HSE06 ΔSCF predicts that a Hf atom (bonded to 5 O at 1.90 to 2.19 Å; 2.1 Å from the defect's centre; 1.7 Å into the monoclinic HfO2 from the interface) at an O vacancy (charge 0; 3.5 Å into the monoclinic HfO2 from the interface) in a stack of monoclinic HfO₂(001) slab supported on non-crystalline SiO₂ (remark: atoms' shifts narrowly missed their lab check; one small model of the interface; the frozen core made Hf's shifts 21% too large in test molecules) has an EB(Hf 4f) − mean EB(Hf 4f, interior of defect-free monoclinic HfO₂) of -1.16 eV. r2SCAN ΔSCF on HSE06 geometries gives a Hf atom (bonded to 5 O at 2.01 to 2.19 Å and 1 F at 2.11 Å; bonded to the added F; 5.7 Å into the amorphous HfO2 from the other interface) at an O vacancy with added F (charge +1; 5.5 Å into the amorphous HfO2 from the interface) in a stack of amorphous In₂O₃ with an amorphous HfO₂ overlayer (remark: atoms' shifts narrowly missed their lab check; one small model of the interface; the frozen core made Hf's shifts 21% too large in test molecules) a XPS binding-energy shift of Hf 4f from the same atom's defect-free value of 0.74 eV. PBEsol ΔSCF on r2SCAN geometries predicts that a Hf atom (bonded to 5 O at 2.02 to 2.19 Å, 1 F at 2.24 Å and 1 N at 2.70 Å; bonded to the added F; 2.7 Å into the amorphous HfO2 from the electrode's outer plane) at interstitial F (1.7 Å into the amorphous HfO2 from the electrode's outer plane) in a stack of non-crystalline HfO₂ confined between the (001) faces of two TiN electrodes (remark: atoms' shifts narrowly missed their lab check; one small model of the interface; the stack has a lower, rebuilt form; includes a wider rearrangement of the stack; atoms move off their sites; without the defect, a final state screened by an electron from the metal, up to 1 eV under the poorly screened one; a final state screened by an electron from the metal, up to 1 eV under the poorly screened one; the frozen core made Hf's shifts 21% too large in test molecules) has a XPS binding-energy shift of Hf 4f from the same atom's defect-free value of 1.22 eV, an initial-state contribution to the Hf 4f core-level shift relative to the same atom without the defect of 0.98 eV and a final-state contribution to the Hf 4f core-level shift relative to the same atom without the defect of 0.24 eV. PBEsol ΔSCF on r2SCAN geometries predicts that a Hf atom (bonded to 6 O at 2.01 to 2.20 Å and 1 H at 2.30 Å; bonded to the added H; 3.0 Å into the orthorhombic Hf0.5Zr0.5O2 from the electrode's outer plane that the polarization points away from) at interstitial H (0.9 Å outside the electrode's outer plane that the polarization points away from) in a stack of W(001)/o-Hf₀.₅Zr₀.₅O₂/W(001) capacitor with an excess of 6.0 O/nm² (remark: atoms' shifts narrowly missed their lab check; one small model of the interface; the stack has a lower, rebuilt form; the shift's zero is unsure by a few tenths of an eV; the frozen core made Hf's shifts 21% too large in test molecules) has a Hf 4f core-level shift vs. the average line 3–5.5 Å from the metal in pristine orthorhombic Hf₀.₅Zr₀.₅O₂ of -0.06 eV, an initial-state part of the Hf 4f shift (relative to the mean line 3 to 5.5 Å from the metal in the orthorhombic Hf0.5Zr0.5O2 without the defect) of 0.02 eV and a final-state (screening) part of the Hf 4f shift (relative to the mean line 3 to 5.5 Å from the metal in the orthorhombic Hf0.5Zr0.5O2 without the defect) of -0.08 eV.